| compound | space group | theory | remark | top zone-centre optical mode [cm⁻¹] |
|---|---|---|---|---|
| Mo$_3$WN$_2$ | Pmm2 | PBEsol | without LO-TO splitting | 595 |